DFT results

crystal; symmetry; system; theory; remark; result
OH-functionalized amorphous SiO₂ at 4.1 OH/nm²; -; "etch step (*O)2SiF2 + COF2(g) → (*O)SiF3 + *OCOF (COF2 breaking the Si-O back bond; once the site has reacted with 1 HF), Si site with initial bond lengths Si-F 1.57, 1.58 Å and Si-O 1.59, 1.61 Å, breaking the 1.61 Å bond, 1.45 nm² cell"; r2SCAN+rVV10; "one patch of a glass that a learned potential made; one site of one small amorphous model; the surface is metastable, as it has a lower form"; "E_HOMO − E_vac of the slab before reaction -8.03 eV; lowest unoccupied orbital energy of the initial slab on the absolute vacuum scale -1.70 eV; change in surface-normal dipole per cell at the TS vs. the pre-reaction surface (outward positive) -0.45 e Å"
the reaction NH2N* → NH2* + N* on W(110); -; -; harmonic transition-state theory on optB88-vdW//rev-vdW-DF2; the same calculation in rev-vdW-DF2 missed its lab check on barriers; "200 °C forward rate constant, log10(k/s⁻¹) 9.5; 300 °C forward rate constant, log10(k/s⁻¹) 10.2; 400 °C forward rate constant, log10(k/s⁻¹) 10.7; base-10 logarithm of the per-site reverse rate constant in s⁻¹ at 300 °C and unit coverages -8.3"
a-In₂O₃; -; In atom (bonded to 6 O at 2.05 to 2.54 Å), undefected host, quenched structure no. 3; HSE06 on r2SCAN geometries; "such values missed their lab check, which had only other elements; a learned potential made the glass"; quadrupole coupling constant C_Q of ¹¹⁵In 315 MHz
Ru; Fm3̄m; under [100] uniaxial tensile stress; DFT-r2SCAN; past the first instability in r2SCAN; "interatomic distance for the most elongated Ru–Ru neighbor pair under 22.5% tensile strain 2.935 Å; interatomic distance for the most elongated Ru–Ru neighbor pair under 25% tensile strain 2.967 Å; interatomic distance for the most elongated Ru–Ru neighbor pair under 27.5% tensile strain 2.999 Å; interatomic distance for the most elongated Ru–Ru neighbor pair under 30% tensile strain 3.033 Å"
amorphous indium gallium zinc oxide with an atomic ratio of In:Ga:Zn = 1:3:2; -; Zn atom (bonded to 4 O at 1.91 to 2.06 Å), undefected host, quenched structure no. 5; DFT-r2SCAN; "such values missed their lab check; a learned potential made the glass; the sign means little, as η is near 1"; "⁶⁷Zn C_Q -12.8 MHz; quadrupolar asymmetry 0.92"
gas-phase dissociative electron attachment e⁻ + SeCl(OEt) → SeCl + OEt⁻; -; -; CCSD(T)//ωB97X-D3(BJ); not checked against measurements; thermodynamic energy threshold E_thr at 0 K 0.76 eV
gaseous [LiI]2; -; name: lithium iodide dimer; B2GP-PLYP-D3(BJ)//ωB97X-D3(BJ); not checked against measurements; "vertical IP 9.02 eV; adiabatic IP (cation undergoes rearrangement) 8.31 eV; vertical first electron affinity 0.18 eV; electron affinity (adiabatic, anion rearranged) 0.34 eV; VDE (rearranged anion) 1.51 eV"
beta-Si3N4; P63/m; C on Si's site next to interstitial H, net spin 1 μB at charge 0 and 0 μB at charge -1, in a metastable form at charge -1; DFT-r2SCAN; "one charge is never the lowest (negative U); it has rearranged away from the named sites; such values missed their lab check"; "E_rel (q = 0, from the q = -1 geometry) 1.97 eV; Huang–Rhys factor S for relaxation in charge state 0 from the geometry of charge state -1 26; effective phonon energy ħΩ in charge state 0, along the 0/-1 configuration coordinate 71 meV; E_rel (q = -1, from the q = 0 geometry) 1.34 eV; Huang–Rhys factor S for relaxation in charge state -1 from the geometry of charge state 0 28; effective phonon energy ħΩ in charge state -1, along the 0/-1 configuration coordinate 44 meV"
ion-pair production in the gas phase (e + CH₂F₂ → CHF₂⁺ + H⁻ + e); -; -; CCSD(T)//ωB97X-D3(BJ); not checked against measurements; thermodynamic energy threshold E_thr at 0 K 12.27 eV
vacancy-compensated La-doped Pca2₁ Hf₀.₅Zr₀.₅O₂, La on 6.25% of cation sites and vacancies on 1.56% of O sites; -; (111)-oriented film, ε = +1% (biaxial), one Hf₁₅Zr₁₅La₂O₆₃ special quasirandom structure, monodomain, x1 along the long cell axis, x3 along P referenced to fluorite; DFT-PBEsol; not checked against measurements; d33,f along the film normal -2.34 pm/V
Ni; Fm3̄m; C diffusing interstitially, FM, at the highest saddle point for 3D diffusion, C coordinated by 4 Ni; RPBE; -; "lower local-mode energy ħω_⊥ of carbon transverse to the path (frozen host) 79 meV; higher C vibrational frequency ħω normal to the jump path in a rigid host lattice 79 meV"
Fe₃Al₂Si₄; Cmcm; geometry optimized at the r²SCAN level, axis convention a < c < b; DFT-r2SCAN; -; "(ρ₀λ)_a, constant mean free path 9.66 ×10⁻¹⁶ Ω m²; b-axis ρ₀λ figure of merit in the constant-mean-free-path approximation 209 ×10⁻¹⁶ Ω m²; ρ₀λ product along c (constant mean free path approximation) 211 ×10⁻¹⁶ Ω m²; resistivity × mean free path (constant MFP, based on direction-averaged conductivity) 26.5 ×10⁻¹⁶ Ω m²"
Al(C₂H₅)₃Cl* + Ta(CH₃)₃Cl* → Ta(C₂H₅)(CH₃)₃Cl* + Al(C₂H₅)₂Cl* on Al₃Ta(110) (Al termination); -; -; optB88-vdW//rev-vdW-DF2; this method puts whole depositions too far uphill; reaction energy with each species adsorbed separately 0.41 eV
gaseous ZnCpCl⁺; -; doublet, rearranged, cation of: chloro(cyclopentadienyl)zinc; ωB97X-D3(BJ); -; "shortest zinc–carbon distance 2.017 Å; Zn–Cl separation 2.060 Å"
acetylacetone (enol) adsorbed on hydroxylated wurtzite ZnO(10-10), with 3.0 terminal OH, 3.0 bridging OH and 3.0 H2O per nm²; -; coverage 0.75 per nm², intact; RPBE-D3//r2SCAN+rVV10; "not checked against measurements; at best metastable, as a reacted form is lower in r2SCAN+rVV10"; ΔE_ads (negative means binding) -0.62 eV
TiSi2; Cmcm; 0.2 at.% excess Ti; PBEsol + dilute-defect thermodynamics; "the same calculation in r2SCAN missed its lab check on diffusion in compounds; a lower path may exist"; "Q_eff for Ti vacancy-mediated diffusion, ∥ b, 300 °C (E_f + Em) 9.39 eV; total effective activation energy along b for diffusion by vacancy pairs (divacancies) at 300 °C, formation plus migration 6.03 eV; apparent activation energy for b-axis diffusion at 300 °C, Ti interstitial mechanism, formation plus migration 6.67 eV"